{"compound": "Fe2CoNiB4", "space_group": "Pm", "system": "-0.5% biaxial strain in the (100) plane", "method": "MACE-MPA-0 (machine-learned potential)", "volume [Å³/atom]": 7.8}